DFT results

Compound & Space group & Functional & Cell volume per atom [Å3/atom] \\
\hline
BaSrPtO$_3$ & C2/m & DFT-r2SCAN & 16 \\